Calculated properties

Within optB88-vdW//r2SCAN+rVV10, the reaction C6H4N3* + H2 → benzotriazole + H* at a full inhibitor layer of benzotriazole (bound by benzotriazole + NH2* → C6H4N3* + NH3; 3.4 per nm²) on amorphous Si3N4 with surface densities of 4.3 NH2 and 4.3 NH per nm² (simulation cell cross-section 1.16 nm²) (remark: r2SCAN+rVV10 missed its lab check on layers' densities and losses; its edge-sharing tetrahedra may be unusually reactive; one patch of a glass that a learned potential made; the slab has a lower form) is found to have an Ea from the adsorbed state of 2.45 eV, an ETS − E(separated reactants) of 2.26 eV, a reaction energy with the products still adsorbed, referenced to the separated reactants of 0.19 eV, a reaction energy from the separated reactants to the separated products of 1.36 eV and a desorption energy E_des of the gas-phase product of 1.17 eV.
the O adatom on free-standing monolayer GeS (puckered) was studied in rev-vdW-DF2 (remark: one charge is never the lowest in HSE06 (negative U); an unsure charge correction; such values missed their lab check), where its trap level Et − Ev (-/2-) equals 1.26 eV, its trap depth Ec − Et (-/2-) equals 0.39 eV and its defect level ε(-1/-2) with respect to the vacuum level equals -3.89 eV.
Within r2SCAN ΔSCF on r2SCAN+rVV10 geometries, a C atom (in a molecule with no bond to the surface; bonded to 3 H and C; one of 2 alike) of intact adsorbed iPrOH on amorphous SiO2 with 4.1 OH per nm² (coverage 0.69 per nm²) (remark: not checked against measurements; one small patch, and a learned potential made the glass; the surface is metastable, as it has a lower form) is found to have a core-level C 1s binding-energy shift (relative to C bonded to 3 H and C in gaseous iPrOH) of -0.61 eV, an initial-state part of the C 1s shift (relative to C bonded to 3 H and C in gaseous iPrOH) of 0.23 eV and a final-state (screening) part of the C 1s shift (relative to C bonded to 3 H and C in gaseous iPrOH) of -0.84 eV.
Within r²SCAN, an O atom (bonded to 2 In and 2 Ga; 3.18 Å from the defect) at interstitial H (charge +1; as a hydroxyl; nearest metals In at 2.6 Å, In at 2.8 Å, Ga at 2.8 Å, In at 2.9 Å and Ga at 3.1 Å) in amorphous indium gallium zinc oxide with an atomic ratio of In:Ga:Zn = 2:1:1 (remark: such values missed their lab check; a learned potential made the glass) is found to have a ¹⁷O quadrupole coupling C_Q (eQV_zz/h) of 2.28 MHz and an asymmetry parameter η of the electric field gradient tensor of 0.47.
Within rev-vdW-DF2, Al(CH3)2Cl2 adsorbed on Al/Ni-terminated NiAl(110) is found to have a q_ads (Bader) of -0.88 e, a change in work function due to adsorption of one adsorbate per 0.94 nm² of 0.14 eV and a highest unscaled harmonic adsorbate frequency ω_max of 3012 cm⁻¹.
An O atom (bonded to 2 Ga and 1 Zn at 1.81 to 1.88 Å) in underdense amorphous InGaZnO4 of density 4.75 g/cm³ (melt-quench model no. 2, without defects) was studied in r2SCAN with semicore states (remark: such values missed their lab check; a learned potential made the glass), where its ¹⁷O quadrupole coupling C_Q (eQV_zz/h) equals 6.26 MHz.
Within r2SCAN+rVV10, Hf0.25Zr0.75O2 (polar orthorhombic Pca2₁) doped with Y on 12.5% of the cation sublattice and charge-balanced by vacancies on 3.12% of O sites (cell and ions relaxed to zero stress, single Zr21Hf7Y4O62 SQS cell) (remark: a more distorted form of the stress-free polar phase is lower) is found to have a mean atomic charge of Y from Bader analysis of 2.25 e, a mean atomic charge of Zr from Bader analysis of 2.68 e, a mean atomic charge of Hf from Bader analysis of 2.72 e and a mean atomic charge of O from Bader analysis of -1.36 e.
Within HISS, O on C's site in 4H-SiC in P63mc (on the hexagonal site of C, net spin 0 μB at charge +2 and 1 μB at charge +1) (remark: such values missed their lab check) is found to have a reorganisation energy λ for q = +2, starting at the q = +1 equilibrium geometry of 0.85 eV, a SHR in charge state +2, from the geometry of charge state +1 of 20, a ħω_eff, charge state q = +2, along the +2/+1 configuration coordinate of 39 meV, a reorganisation energy λ for q = +1, starting at the q = +2 equilibrium geometry of 0.61 eV, a SHR in charge state +1, from the geometry of charge state +2 of 12 and a ħω_eff, charge state q = +1, along the +2/+1 configuration coordinate of 44 meV.
Within rev-vdW-DF2, MoOI4 adsorbed on the (110) facet of tetragonal-phase MoSi2 terminated by molybdenum and silicon is found to have a ΔZPE of adsorption of 0.03 eV, a q_ads (Bader) of -1.75 e, a change in work function due to adsorption of one adsorbate per 1.25 nm² of 0.76 eV and a highest unscaled harmonic adsorbate frequency ω_max of 526 cm⁻¹.
The 90° 1/3⟨1-100⟩ partial dislocation on the basal plane in InN (indium nitride) in P6_3mc, #186 (slip vector 1/3⟨1-100⟩, slip plane (0001), line sense along ⟨11-20⟩, minimum-energy core found, arrayed dipoles with a core-to-core spacing of 12 Å) was studied in HSE06 on r2SCAN geometries (remark: not checked against measurements; the cell has little or no gap, so it may not be converged; a split core, whose energy depends on the cell; an electronic state is unsure), where its total energy per unit length of dislocation line, E_core + Eel + ESF, In/N core average equals 0.779 eV/Å.
Within r2SCAN+rVV10, HfCl4 adsorbed on a full inhibitor layer of trimethoxy(phenyl)silane (bound by SiPh(OMe)3 → SiC9H13O3* + ½ H2; 1.3 per nm²), less one molecule per cell, on W(110) (clean surface) (simulation cell cross-section 1.48 nm²) (remark: not checked against measurements) is found to have an E_ads of the molecule (negative = bound) of -3.14 eV.
S_Se substitutional impurity in free-standing monolayer SnSe with a puckered honeycomb lattice was studied in rev-vdW-DF2, where its most stable charge state for EF at midgap equals 0.00 e.